First-principles data

Calculations on CoAg2Cu2 (space group I4/mmm) (+2% biaxial strain in the (001) plane) with DFT-PBEsol yield a relative change in the (001) interplanar spacing of -3.429 %.

Calculations on Ag<sub>6</sub>GeSO<sub>8</sub> (space group I4<sub>1</sub>/amd) (+1% biaxial strain parallel to (001)) with DFT (r2SCAN) yield a relative change in the (001) interplanar spacing of -1.279 %.

With DFT-PBEsol, we obtain for CuAu-ordered GaP<sub>0.5</sub>As<sub>0.5</sub> (-2% biaxial strain parallel to (001)) a relative change in the (001) interplanar spacing of 1.765 %.

With DFT (r2SCAN), we obtain for TiNiZn5 (space group P4/mmm) (+0.8% biaxial strain in the (001) plane) a relative change in the (001) interplanar spacing of -1.229 %.

With DFT (r2SCAN), we obtain for Ni<sub>7</sub>AlGe<sub>2</sub> (space group I4/mmm) (+1.5% biaxial strain parallel to (001)) a relative change in the (001) interplanar spacing of -2.035 %.

With DFT (r2SCAN), we obtain for Ce<sub>3</sub>Ni<sub>2</sub>B<sub>2</sub>N<sub>3</sub> (space group I4/mmm) (-1% biaxial strain parallel to (001)) a relative change in the (001) interplanar spacing of 0.644 %.

With DFT (r2SCAN), we obtain for Ti<sub>3</sub>Ga (space group I4/mmm) (+3% biaxial strain parallel to (001)) a relative change in the (001) interplanar spacing of -2.698 %.

Calculations on ZrAl3-type Pd3In (space group I4/mmm) (-0.5% biaxial strain in the (001) plane) with DFT (r2SCAN) yield a relative change in the (001) interplanar spacing of 0.748 %.

Calculations on Cr<sub>3</sub>Rh<sub>4</sub> (space group I4/mmm) (+1.5% biaxial strain parallel to (001)) with DFT (r2SCAN) yield a relative change in the (001) interplanar spacing of -1.487 %.

Calculations on CaFeNiSi<sub>2</sub> (space group I-4m2) (-1% biaxial strain parallel to (001)) with DFT (r2SCAN) yield a relative change in the (001) interplanar spacing of 0.794 %.

Calculations on MnAgIn<sub>2</sub>Te<sub>4</sub> (space group I-42m) (-1.5% biaxial strain parallel to (001)) with DFT-PBEsol yield a relative change in the (001) interplanar spacing of 2.259 %.

With hybrid DFT (HSE06), we obtain for dizinc titanate (space group P4<sub>3</sub>22) (+1.5% biaxial strain parallel to (001)) a relative change in the (001) interplanar spacing of -1.896 %.

Calculations on Yb<sub>2</sub>Eu<sub>2</sub>Bi<sub>2</sub>O (space group I4/mmm) (+1.5% biaxial strain parallel to (001)) with DFT-PBEsol yield a relative change in the (001) interplanar spacing of -0.741 %.

Calculations on RuCo<sub>2</sub>CuAl<sub>4</sub> (space group I4/mmm) (-1.5% biaxial strain parallel to (001)) with DFT (r2SCAN) yield a relative change in the (001) interplanar spacing of 1.704 %.

Calculations on RhNi<sub>2</sub>Cu<sub>2</sub>Al<sub>5</sub> (space group P4mm) (-1% biaxial strain parallel to (001)) with DFT (r2SCAN) yield a relative change in the (001) interplanar spacing of 1.303 %.

Calculations on NaGaTe2 (space group P-4m2, no. 115) ((001) biaxial strain, ε = -1%) with hybrid DFT (HSE06) yield a relative change in the (001) interplanar spacing of 0.770 %.

With DFT (r2SCAN), we obtain for Ti<sub>3</sub>RuCoCu (space group I4/mmm) (-0.75% biaxial strain parallel to (001)) a relative change in the (001) interplanar spacing of 0.880 %.

With hybrid DFT (HSE06), we obtain for lead metastannate (space group I4/mcm) (-0.75% biaxial strain parallel to (001)) a relative change in the (001) interplanar spacing of 0.644 %.

Calculations on Fe2WCSn (space group P4/mmm) (-2% biaxial strain in the (001) plane) with DFT-PBEsol yield a relative change in the (001) interplanar spacing of 0.769 %.

With DFT (r2SCAN), we obtain for Ti<sub>2</sub>Ru<sub>4</sub>Ni<sub>2</sub>Al<sub>3</sub>Si (space group I4mm) (-3% biaxial strain parallel to (001)) a relative change in the (001) interplanar spacing of 2.071 %.

With hybrid DFT (HSE06), we obtain for CuAgB<sub>2</sub>Se<sub>4</sub> (space group I-4) (+1.5% biaxial strain parallel to (001)) a relative change in the (001) interplanar spacing of -1.930 %.

With DFT (r2SCAN), we obtain for NbCo4Al3 (space group I4/mmm) (-1% biaxial strain in the (001) plane) a relative change in the (001) interplanar spacing of 0.902 %.

With hybrid DFT (HSE06), we obtain for beta-caesium tin bromide (+3% biaxial strain parallel to (001)) a relative change in the (001) interplanar spacing of -1.329 %.

With DFT (r2SCAN), we obtain for W<sub>5</sub>Ge<sub>3</sub> (space group I4/mcm) (-1% biaxial strain parallel to (001)) a relative change in the (001) interplanar spacing of 0.967 %.

With DFT (r2SCAN), we obtain for B11 TiAu (space group P4/nmm) (-1% biaxial strain parallel to (001)) a relative change in the (001) interplanar spacing of 1.326 %.

With DFT (r2SCAN), we obtain for K<sub>2</sub>LiAg<sub>3</sub>V<sub>2</sub>O<sub>8</sub> (space group P-4) (+1% biaxial strain parallel to (001)) a relative change in the (001) interplanar spacing of -1.897 %.

Calculations on MnPdNiGa (space group I-4m2) (-1% biaxial strain parallel to (001)) with DFT-PBEsol yield a relative change in the (001) interplanar spacing of 1.192 %.

Calculations on Zr<sub>3</sub>Te<sub>2</sub> (space group I4/mmm) (+1.5% biaxial strain parallel to (001)) with r2SCAN+D3(BJ) yield a relative change in the (001) interplanar spacing of -1.009 %.

Calculations on AlMn (space group P4/mmm) (-1.2% biaxial strain parallel to (001)) with DFT-PBEsol (remark: not the ground state) yield a relative change in the (001) interplanar spacing of 1.655 %.

With DFT-PBEsol, we obtain for CoSn<sub>4</sub> (space group P4/nbm) (+1% biaxial strain parallel to (001)) a relative change in the (001) interplanar spacing of -0.405 %.

With DFT (r2SCAN), we obtain for ordered Al<sub>0.5</sub>Ga<sub>0.5</sub>Te (space group P4/nmm) (-1% biaxial strain parallel to (001)) a relative change in the (001) interplanar spacing of 0.448 %.

Calculations on BaCdPt (space group P4/nmm) (+1.2% biaxial strain parallel to (001)) with DFT (r2SCAN) yield a relative change in the (001) interplanar spacing of -1.591 %.